Calculated properties

gaseous SiF(OMe)2, name: fluorodimethoxosilicon
functional: G0W0@ωB97X-D3(BJ)//ωB97X-D3(BJ)
remark: not checked against measurements
binding energy of occupied level 19 (counted from the highest, with levels of like energy grouped): 36.9 eV

gaseous ZrCl3(hmds), name: (bis(trimethylsilyl)amido)trichlorozirconium
functional: G0W0@ωB97X-D3(BJ)//ωB97X-D3(BJ)
remark: not checked against measurements
binding energy of occupied level 19 (counted from the highest, with levels of like energy grouped): 22.3 eV
binding energy of occupied level 20 (counted from the highest, with levels of like energy grouped): 22.9 eV
binding energy of occupied level 21 (counted from the highest, with levels of like energy grouped): 23.3 eV
binding energy of occupied level 22 (counted from the highest, with levels of like energy grouped): 24.0 eV
binding energy of occupied level 23 (counted from the highest, with levels of like energy grouped): 24.2 eV
binding energy of occupied level 24 (counted from the highest, with levels of like energy grouped): 25.0 eV

gaseous Ru(cod)(CO)2, name: dicarbonyl(1,5-cyclooctadiene)ruthenium
functional: G0W0@ωB97X-D3(BJ)//ωB97X-D3(BJ)
remark: not checked against measurements
binding energy of occupied level 19 (counted from the highest, with levels of like energy grouped): 16.7 eV
binding energy of occupied level 20 (counted from the highest, with levels of like energy grouped): 17.4 eV
binding energy of occupied level 21 (counted from the highest, with levels of like energy grouped): 18.0 eV
binding energy of occupied level 22 (counted from the highest, with levels of like energy grouped): 18.3 eV
binding energy of occupied level 23 (counted from the highest, with levels of like energy grouped): 19.7 eV
binding energy of occupied level 24 (counted from the highest, with levels of like energy grouped): 21.7 eV

gaseous WF5(OtBu), name: (tert-butoxo)pentafluorotungsten
functional: G0W0@ωB97X-D3(BJ)//ωB97X-D3(BJ)
remark: not checked against measurements
binding energy of occupied level 19 (counted from the highest, with levels of like energy grouped): 23.5 eV
binding energy of occupied level 20 (counted from the highest, with levels of like energy grouped): 26.2 eV
binding energy of occupied level 21 (counted from the highest, with levels of like energy grouped): 32.2 eV
binding energy of occupied level 22 (counted from the highest, with levels of like energy grouped): 36.1 eV
binding energy of occupied level 23 (counted from the highest, with levels of like energy grouped): 36.9 eV

gaseous Si(OMe)3(dmae), name: (2-dimethylaminoethoxy)trimethoxysilane
functional: G0W0@ωB97X-D3(BJ)//ωB97X-D3(BJ)
binding energy of occupied level 19 (counted from the highest, with levels of like energy grouped): 17.8 eV
binding energy of occupied level 20 (counted from the highest, with levels of like energy grouped): 19.3 eV

gaseous OSiMe3, name: trimethylsiloxyl radical
functional: G0W0@ωB97X-D3(BJ)//ωB97X-D3(BJ)
remark: not checked against measurements
binding energy of occupied level 19 (counted from the highest, with levels of like energy grouped): 30.4 eV

gaseous CoCp(CO)(CNMe), name: carbonyl(cyclopentadienyl)(methyl isocyanide)cobalt
functional: G0W0@ωB97X-D3(BJ)//ωB97X-D3(BJ)
remark: not checked against measurements
binding energy of occupied level 19 (counted from the highest, with levels of like energy grouped): 18.0 eV
binding energy of occupied level 20 (counted from the highest, with levels of like energy grouped): 18.6 eV
binding energy of occupied level 21 (counted from the highest, with levels of like energy grouped): 22.3 eV
binding energy of occupied level 22 (counted from the highest, with levels of like energy grouped): 24.9 eV
binding energy of occupied level 23 (counted from the highest, with levels of like energy grouped): 26.8 eV
binding energy of occupied level 24 (counted from the highest, with levels of like energy grouped): 29.7 eV

gaseous MnCp(CO)(PH3), name: carbonyl(cyclopentadienyl)(phosphine)manganese
functional: G0W0@ωB97X-D3(BJ)//ωB97X-D3(BJ)
remark: not checked against measurements; a ground state's spin is unsure
binding energy of occupied level 19 (counted from the highest, with levels of like energy grouped): 14.3 eV
binding energy of occupied level 20 (counted from the highest, with levels of like energy grouped): 14.4 eV
binding energy of occupied level 21 (counted from the highest, with levels of like energy grouped): 17.4 eV
binding energy of occupied level 22 (counted from the highest, with levels of like energy grouped): 17.5 eV
binding energy of occupied level 23 (counted from the highest, with levels of like energy grouped): 17.8 eV
binding energy of occupied level 24 (counted from the highest, with levels of like energy grouped): 21.6 eV

gaseous SnH2Ph, name: dihydrido(phenyl)tin
functional: G0W0@ωB97X-D3(BJ)//ωB97X-D3(BJ)
remark: not checked against measurements
binding energy of occupied level 19 (counted from the highest, with levels of like energy grouped): 26.3 eV

gaseous Mo(NtBu)2(OH), name: bis(tert-butylimido)(hydroxo)molybdenum
functional: G0W0@ωB97X-D3(BJ)//ωB97X-D3(BJ)
remark: not checked against measurements
binding energy of occupied level 19 (counted from the highest, with levels of like energy grouped): 17.6 eV
binding energy of occupied level 20 (counted from the highest, with levels of like energy grouped): 22.3 eV
binding energy of occupied level 21 (counted from the highest, with levels of like energy grouped): 22.7 eV
binding energy of occupied level 22 (counted from the highest, with levels of like energy grouped): 26.5 eV
binding energy of occupied level 23 (counted from the highest, with levels of like energy grouped): 29.7 eV

gaseous W(iPr)F5, name: pentafluoro(isopropyl)tungsten
functional: G0W0@ωB97X-D3(BJ)//ωB97X-D3(BJ)
remark: not checked against measurements
binding energy of occupied level 19 (counted from the highest, with levels of like energy grouped): 25.6 eV
binding energy of occupied level 20 (counted from the highest, with levels of like energy grouped): 36.3 eV
binding energy of occupied level 21 (counted from the highest, with levels of like energy grouped): 37.1 eV

gaseous Rh(allyl)(CO)3, name: (allyl)tricarbonylrhodium
functional: G0W0@ωB97X-D3(BJ)//ωB97X-D3(BJ)
remark: not checked against measurements
binding energy of occupied level 19 (counted from the highest, with levels of like energy grouped): 34.8 eV

gaseous Zr(MeCp)2, name: bis(methylcyclopentadienyl)zirconium
functional: G0W0@ωB97X-D3(BJ)//ωB97X-D3(BJ)
remark: not checked against measurements
binding energy of occupied level 19 (counted from the highest, with levels of like energy grouped): 22.1 eV
binding energy of occupied level 20 (counted from the highest, with levels of like energy grouped): 23.6 eV
binding energy of occupied level 21 (counted from the highest, with levels of like energy grouped): 26.4 eV
binding energy of occupied level 22 (counted from the highest, with levels of like energy grouped): 33.2 eV
binding energy of occupied level 23 (counted from the highest, with levels of like energy grouped): 34.4 eV
binding energy of occupied level 24 (counted from the highest, with levels of like energy grouped): 35.0 eV

gaseous RhCp(CO)(SMe2), name: carbonyl(cyclopentadienyl)(dimethyl sulfide)rhodium
functional: G0W0@ωB97X-D3(BJ)//ωB97X-D3(BJ)
remark: not checked against measurements
binding energy of occupied level 19 (counted from the highest, with levels of like energy grouped): 17.7 eV
binding energy of occupied level 20 (counted from the highest, with levels of like energy grouped): 17.9 eV
binding energy of occupied level 21 (counted from the highest, with levels of like energy grouped): 20.2 eV
binding energy of occupied level 22 (counted from the highest, with levels of like energy grouped): 22.2 eV
binding energy of occupied level 23 (counted from the highest, with levels of like energy grouped): 23.2 eV
binding energy of occupied level 24 (counted from the highest, with levels of like energy grouped): 25.5 eV

gaseous LaCl2(OtBu), name: (tert-butoxo)dichlorolanthanum
functional: G0W0@ωB97X-D3(BJ)//ωB97X-D3(BJ)
remark: not checked against measurements
binding energy of occupied level 19 (counted from the highest, with levels of like energy grouped): 30.4 eV

gaseous CoCp(py), name: (cyclopentadienyl)(pyridine)cobalt
functional: G0W0@ωB97X-D3(BJ)//ωB97X-D3(BJ)
remark: not checked against measurements
binding energy of occupied level 19 (counted from the highest, with levels of like energy grouped): 13.7 eV
binding energy of occupied level 20 (counted from the highest, with levels of like energy grouped): 14.4 eV
binding energy of occupied level 21 (counted from the highest, with levels of like energy grouped): 15.1 eV
binding energy of occupied level 22 (counted from the highest, with levels of like energy grouped): 15.6 eV
binding energy of occupied level 23 (counted from the highest, with levels of like energy grouped): 16.5 eV
binding energy of occupied level 24 (counted from the highest, with levels of like energy grouped): 16.8 eV

gaseous Ga(tBu)2, name: bis(tert-butyl)gallium
functional: G0W0@ωB97X-D3(BJ)//ωB97X-D3(BJ)
remark: not checked against measurements
binding energy of occupied level 19 (counted from the highest, with levels of like energy grouped): 25.3 eV

gaseous Si(NHtBu)2, name: bis(tert-butylamido)silicon
functional: G0W0@ωB97X-D3(BJ)//ωB97X-D3(BJ)
remark: not checked against measurements
binding energy of occupied level 19 (counted from the highest, with levels of like energy grouped): 22.3 eV
binding energy of occupied level 20 (counted from the highest, with levels of like energy grouped): 23.9 eV
binding energy of occupied level 21 (counted from the highest, with levels of like energy grouped): 24.4 eV
binding energy of occupied level 22 (counted from the highest, with levels of like energy grouped): 27.2 eV
binding energy of occupied level 23 (counted from the highest, with levels of like energy grouped): 27.6 eV

gaseous Co(CO)2(NO)(OH2), name: aquadicarbonyl(nitrosyl)cobalt
functional: G0W0@ωB97X-D3(BJ)//ωB97X-D3(BJ)
remark: not checked against measurements; spin-contaminated
binding energy of occupied level 19 (counted from the highest, with levels of like energy grouped): 19.1 eV
binding energy of occupied level 20 (counted from the highest, with levels of like energy grouped): 20.1 eV
binding energy of occupied level 21 (counted from the highest, with levels of like energy grouped): 20.3 eV
binding energy of occupied level 22 (counted from the highest, with levels of like energy grouped): 21.8 eV
binding energy of occupied level 23 (counted from the highest, with levels of like energy grouped): 33.9 eV
binding energy of occupied level 24 (counted from the highest, with levels of like energy grouped): 35.0 eV

gaseous Ni(OH)(Me-amd), name: (N,N'-dimethylacetamidinato)(hydroxo)nickel
functional: G0W0@ωB97X-D3(BJ)//ωB97X-D3(BJ)
remark: not checked against measurements
binding energy of occupied level 19 (counted from the highest, with levels of like energy grouped): 14.2 eV
binding energy of occupied level 20 (counted from the highest, with levels of like energy grouped): 14.2 eV
binding energy of occupied level 21 (counted from the highest, with levels of like energy grouped): 14.5 eV
binding energy of occupied level 22 (counted from the highest, with levels of like energy grouped): 14.5 eV
binding energy of occupied level 23 (counted from the highest, with levels of like energy grouped): 14.8 eV
binding energy of occupied level 24 (counted from the highest, with levels of like energy grouped): 14.9 eV

gaseous LaCl2(OiPr), name: dichloro(isopropoxo)lanthanum
functional: G0W0@ωB97X-D3(BJ)//ωB97X-D3(BJ)
remark: not checked against measurements
binding energy of occupied level 19 (counted from the highest, with levels of like energy grouped): 26.9 eV
binding energy of occupied level 20 (counted from the highest, with levels of like energy grouped): 30.5 eV

gaseous NbF5(PMe3), name: pentafluoro(trimethylphosphine)niobium
functional: G0W0@ωB97X-D3(BJ)//ωB97X-D3(BJ)
remark: not checked against measurements
binding energy of occupied level 19 (counted from the highest, with levels of like energy grouped): 35.1 eV
binding energy of occupied level 20 (counted from the highest, with levels of like energy grouped): 35.9 eV

gaseous Sn(iPr)(NMe2)2, name: bis(dimethylamido)(isopropyl)tin
functional: G0W0@ωB97X-D3(BJ)//ωB97X-D3(BJ)
remark: not checked against measurements
binding energy of occupied level 19 (counted from the highest, with levels of like energy grouped): 15.3 eV
binding energy of occupied level 20 (counted from the highest, with levels of like energy grouped): 15.6 eV
binding energy of occupied level 21 (counted from the highest, with levels of like energy grouped): 16.5 eV
binding energy of occupied level 22 (counted from the highest, with levels of like energy grouped): 18.8 eV
binding energy of occupied level 23 (counted from the highest, with levels of like energy grouped): 19.0 eV
binding energy of occupied level 24 (counted from the highest, with levels of like energy grouped): 19.6 eV

gaseous CrOBr3, name: tribromooxochromium
functional: G0W0@ωB97X-D3(BJ)//ωB97X-D3(BJ)
remark: not checked against measurements
binding energy of occupied level 19 (counted from the highest, with levels of like energy grouped): 24.6 eV
binding energy of occupied level 20 (counted from the highest, with levels of like energy grouped): 29.8 eV